Calculated properties

Compound, System, Functional, Remark, Result
"SiO₂ (amorphous, Si-CH₃ coverage 4.1 nm⁻²)", "etch step (*O)3Si(CH3) + HF(g) + H2O(g) → (*O)2SiF(CH3) + *OH + H2O(g) (HF breaking the Si-O back bond, with H2O as the proton's relay), at the Si that starts bonded to O at 1.61, O at 1.64, O at 1.66 and C at 1.84 Å, whose 1.66 Å bond breaks, 1.45 nm² cell", transition-state theory on rev-vdW-DF2//r2SCAN+rVV10, r2SCAN+rVV10 missed its lab check on barriers; may include the release of crowding strain; one patch of a glass that a learned potential made; one site of one small amorphous model, common logarithm of the rate coefficient in s⁻¹ for crossing the barrier from the adsorbed state at 25 °C -4.8; common logarithm of the rate coefficient in s⁻¹ for crossing the barrier from the adsorbed state at 250 °C 1.6; common logarithm of the rate coefficient in s⁻¹ for crossing the barrier from the adsorbed state at 600 °C 5.0
"Si(100)-(2×1), with one Cl on each dimer atom", "etch step (*Si)2(*SiCl)SiCl + H2O(g) + H2O(g) → (*Si)2(*SiCl)Si(OH) + HCl(g) + H2O(g) (H2O replacing Cl, with a second H2O as the proton's relay), 1.18 nm² cell", transition-state theory on HSE06-D3(BJ)//r2SCAN+rVV10 with a CCSD(T) cluster correction, r2SCAN+rVV10 missed its lab check on barriers; the products lie above the transition state, common logarithm of the rate coefficient in s⁻¹ for crossing the barrier from the adsorbed state at 25 °C 9.3
otherwise H-covered 4H-SiC(0001), "reaction SiH3* → SiH2* + H* (decomposition of an adsorbed fragment; the group's H moves to a surface Si atom that is two bonds from its site) at two neighbouring top atoms (Si-SiH3 and bare Si), 0.98 nm² cell", transition-state theory on HSE06-D3(BJ)//r2SCAN+rVV10 with a CCSD(T) cluster correction, r2SCAN+rVV10 missed its lab check on barriers, log10 of k in 1/s for the activated step at a temperature of 1100 °C 11.0; log10 of k in 1/s for the activated step at a temperature of 1350 °C 11.3; log10 of k in 1/s for the activated step at a temperature of 1600 °C 11.5
"Ge(001)-(2×1), bare except at the reaction site", "reaction Cl* + H* → HCl(g) (recombinative desorption) at the two atoms of one dimer (Ge-Cl and Si-H), 2.56 nm² cell", transition-state theory on r2SCAN+rVV10, this method missed its lab check on barriers; the products lie above the transition state; the saddle may be that of another motion, log10 of k in 1/s for the activated step at a temperature of 300 °C -4.1; log10 of k in 1/s for the activated step at a temperature of 400 °C -1.3; log10 of k in 1/s for the activated step at a temperature of 500 °C 0.8
otherwise clean Si₀.₂₅Ge₀.₇₅(001)-(2×1) coherently strained to Si (−3.0% strain), "reaction Cl* + H* → HCl(g) (recombinative desorption) at the two atoms of one dimer (Si-Cl and Si-H), 2.36 nm² cell", transition-state theory on rev-vdW-DF2//r2SCAN+rVV10, r2SCAN+rVV10 missed its lab check on barriers; one random arrangement of the alloy; the products lie above the transition state; the saddle may be that of another motion, log10 of k in 1/s for the activated step at a temperature of 300 °C -5.2; log10 of k in 1/s for the activated step at a temperature of 400 °C -2.2; log10 of k in 1/s for the activated step at a temperature of 500 °C 0.0
"hydroxylated HfO₂ (monoclinic) (-111), 2.3 terminal + 2.3 bridging OH/nm^2", "reaction O-H* + Ta(NtBu)(NEt2)3 → O-Ta(NtBu)(NEt2)2* + HNEt2 (first ligand exchange), 1.31 nm² cell", transition-state theory on rev-vdW-DF2//r2SCAN+rVV10, r2SCAN+rVV10 missed its lab check on barriers; the products lie above the transition state, log10 of the rate coefficient in s⁻¹ for crossing the barrier out of the adsorbed state at 100 °C 11.0; log10 of the rate coefficient in s⁻¹ for crossing the barrier out of the adsorbed state at 200 °C 11.3; log10 of the rate coefficient in s⁻¹ for crossing the barrier out of the adsorbed state at 300 °C 11.4; log10 of the rate coefficient in s⁻¹ for crossing the barrier out of the adsorbed state at 400 °C 11.5
amorphous Si₃N₄ surface bearing 4.3 fluorine atoms and 4.3 NH groups per square nanometer, "etch step (*N)2SiF2 + HF(g) + NH3(g) → (*N)SiF3 + *NH + NH3(g) (HF breaking the Si-N back bond, with NH3 as the proton's relay; once the site has reacted with 1 HF), at the Si that starts bonded to F at 1.58, F at 1.58, N at 1.72 and N at 1.74 Å, whose 1.72 Å bond breaks, 1.16 nm² cell", transition-state theory on rev-vdW-DF2//r2SCAN+rVV10, "r2SCAN+rVV10 missed its lab check on barriers; a higher saddle may lie on the way; a lower adsorbed state, with the proton already passed, may exist; its edge-sharing tetrahedra may be unusually reactive; one patch of a glass that a learned potential made; one site of one small amorphous model; the surface is metastable, as it has a lower form", common logarithm of the rate coefficient in s⁻¹ for crossing the barrier from the adsorbed state at 25 °C -1.2; common logarithm of the rate coefficient in s⁻¹ for crossing the barrier from the adsorbed state at 250 °C 4.5; common logarithm of the rate coefficient in s⁻¹ for crossing the barrier from the adsorbed state at 600 °C 7.5
hydrogen-covered germanium (110) surface, "reaction H* + H* → H2(g) (recombinative desorption) at two top atoms that surface each other across a trough (Ge-H and Ge-H), 1.36 nm² cell", transition-state theory on RPBE//r2SCAN+rVV10, r2SCAN+rVV10 missed its lab check on barriers, log10 of k in 1/s for the activated step at a temperature of 300 °C 1.5; log10 of k in 1/s for the activated step at a temperature of 400 °C 3.5; log10 of k in 1/s for the activated step at a temperature of 500 °C 5.0
"clean Si0.75Ge0.25(001)-2×1, strained to the lattice of Si (−1.0%)", "reaction SiH4(g) → SiH3* + H* (dissociative adsorption) at the two atoms of one dimer (bare Si and bare Si), 2.36 nm² cell", transition-state theory on r2SCAN+rVV10, this method missed its lab check on barriers; one random arrangement of the alloy, log10 of the rate coefficient in s⁻¹ for crossing the barrier out of the adsorbed state at 800 °C 10.3; log10 of the rate coefficient in s⁻¹ for crossing the barrier out of the adsorbed state at 1000 °C 10.6
hydroxylated (0001) surface of α-Al₂O₃ with a bridging OH density of 15.3 nm⁻², "reaction O-MoF5* + H2O → O-MoF4(OH)* + HF (co-reactant's ligand exchange; following O-H* + MoF6 → O-MoF5* + HF; the grafted Mo is bonded to one O of the surface), 1.37 nm² cell", transition-state theory on rev-vdW-DF2//r2SCAN+rVV10, r2SCAN+rVV10 missed its lab check on barriers; the saddle may be that of another motion, log10 of the rate coefficient in s⁻¹ for crossing the barrier out of the adsorbed state at 300 °C 3.3; log10 of the rate coefficient in s⁻¹ for crossing the barrier out of the adsorbed state at 400 °C 4.3
"NH₂- and H-covered AlN(10-10), each outermost Al bearing one NH₂ and each outermost N one H", "reaction N-H* + N-AlMe(OiPr)* → (N)2Al(OiPr)* + CH4 (later ligand exchange; following N-H* + AlMe2(OiPr) → N-AlMe(OiPr)* + CH4; the grafted Al is bonded to one N and one NH2 of the surface), 0.93 nm² cell", transition-state theory on ωB97M-V//r2SCAN+rVV10, r2SCAN+rVV10 missed its lab check on barriers; may be largely strain, log10 of k in 1/s for the activated step at a temperature of 100 °C -10.3; log10 of k in 1/s for the activated step at a temperature of 200 °C -5.5; log10 of k in 1/s for the activated step at a temperature of 300 °C -2.3; log10 of k in 1/s for the activated step at a temperature of 400 °C -0.1
clean bixbyite Y₂O₃(111), "ligand transfer O* + Hacac → O-H* + acac*, which hands acac to a top Y atom (originally bonded to 5 O), 1.94 nm² cell", transition-state theory on r2SCAN+rVV10, not checked against measurements; a lower path may exist, "log10 of the unimolecular rate constant in s⁻¹ at 150 °C, adsorbed state to transition state 11.5; log10 of the unimolecular rate constant in s⁻¹ at 250 °C, adsorbed state to transition state 11.8; log10 of the unimolecular rate constant in s⁻¹ at 350 °C, adsorbed state to transition state 11.9"